According to DD-RSH-CAM, Mn at an interstitial site (Mnᵢ) in cubic BN has a distance from the Mn atom to its nearest neighbour, B (charge +2) of 1.79 Å, a distance from the Mn atom to its nearest neighbour, B (charge +1) of 1.78 Å and a distance from the Mn atom to its nearest neighbour, B (charge -1) of 1.81 Å.